Computed values

Formula  Symmetry  Case  Functional  Remark  Substitutional energy [eV]
H$_2$FePO$_5$  C2/c, no. 15  Mn dopant on a Fe site (Mn$_\text{Fe}$), substituted fraction x = 1/4  DFT-PBEsol  not the ground state; doubtful: the cell isn't fully relaxed  -1.34
Ca$_2$CrTaO$_6$  C2/m, no. 12  Pb dopant on a Cr site (Pb$_\text{Cr}$), substituted fraction x = 1/4  DFT (r2SCAN)  not the ground state; doubtful  6.05
La4RuZn2  C2/m  Co substituting for Ru, 1 in 4  DFT (r2SCAN)  -  1.07
CrIrGa$_2$  Fm$\bar{3}$m, no. 225  Ru dopant on an Ir site (Ru$_\text{Ir}$), substituted fraction x = 1/8  DFT (r2SCAN)  -  0.02
FeAl$_6$  Cmcm, no. 63  Mn dopant on a Fe site (Mn$_\text{Fe}$), substituted fraction x = 1/4  DFT (LDA)  doubtful: it includes the strain energy of another functional's geometry  0.21
MAX-phase V$_2$GaC  -  Ir dopant on a Ga site (Ir$_\text{Ga}$), substituted fraction x = 1/8  hybrid DFT (HSE06)  -  0.19
BaCu$_2$O$_2$  I4$_1$/amd, no. 141  Sr dopant on a Ba site (Sr$_\text{Ba}$), substituted fraction x = 1/6  r2SCAN+rVV10  -  -0.11
Sc$_3$Cu$_4$Sn$_2$  P31m, no. 157  Pt dopant on a Cu site (Pt$_\text{Cu}$) (9-fold site), substituted fraction x = 1/12  N12  doubtful: it includes the strain energy of another functional's geometry  -1.15
Sn$_5$Te$_6$  C2/m, no. 12  P dopant on a Te site (P$_\text{Te}$) (site 1 of 2), substituted fraction x = 1/18  DFT (LDA)  doubtful: it includes the strain energy of another functional's geometry  0.90
Sc$_3$Ir$_2$Ni  P$\bar{3}$m1, no. 164  Pd dopant on an Ir site (Pd$_\text{Ir}$) (site 2 of 3), substituted fraction x = 1/12  DFT (r2SCAN)  -  0.32
ruthenium(IV) oxide  P4$_2$/mnm, no. 136  Ag dopant on a Ru site (Ag$_\text{Ru}$), substituted fraction x = 1/8  DFT-PBEsol  -  2.55
BaCa2LaAg4  R-3m  Sr substituting for Ba, 1 in 4  r2SCAN+D3(BJ)  -  -0.15
wolframite-type MgWO4  P2/c  As substituting for O (next to 1 W), 1 in 16  DFT (r2SCAN)  -  7.67
NiAs-type SnCu  -  Pt dopant on a Sn site (Pt$_\text{Sn}$), substituted fraction x = 1/16  DFT-PBEsol  -  0.68
Pd$_5$Si  Cmcm, no. 63  Pb dopant on a Si site (Pb$_\text{Si}$), substituted fraction x = 1/6  mBEEF  doubtful: it includes the strain energy of another functional's geometry  2.39
LaB$_2$C  R$\bar{3}$m, no. 166  Y dopant on a La site (Y$_\text{La}$) (3-fold site), substituted fraction x = 1/6  DFT-PBEsol  -  -0.35
HfTe5  Cmcm  Na substituting for Hf, 1 in 6  PET-OMAD-S (machine-learned potential)  doubtful: it includes the strain energy of another functional's geometry  2.76
MgZrCo4  F-43m  Sn substituting for Mg, 1 in 4  vdW-DF-cx  doubtful: it includes the strain energy of another functional's geometry  -0.11
Ba2GaAl  R3m  Cd substituting for Ga, 1 in 7  rev-vdW-DF2  doubtful: it includes the strain energy of another functional's geometry  0.75
Cu$_2$AsO$_4$  I4$_1$/amd, no. 141  Sn dopant on an As site (Sn$_\text{As}$), substituted fraction x = 1/4  DFT-PBEsol  -  -0.51
InGaSn$_2$  P4/mmm, no. 123  Cd dopant on a Ga site (Cd$_\text{Ga}$), substituted fraction x = 1/8  MS1  doubtful: it includes the strain energy of another functional's geometry  0.45
UAsTe  P4/nmm, no. 129  Se dopant on a Te site (Se$_\text{Te}$), substituted fraction x = 1/8  DFT-PBEsol  -  -0.74
Li$_2$ThAs$_2$  P$\bar{3}$m1, no. 164  Se dopant on an As site (Se$_\text{As}$), substituted fraction x = 1/18  rVV10  doubtful: it includes the strain energy of another functional's geometry  -0.77
In$_2$Ga$_2$AlN$_5$  Cm, no. 8  Si dopant on a N site (Si$_\text{N}$) (next to 2 Ga and 2 In), substituted fraction x = 1/25  hybrid DFT (HSE06)  -  4.82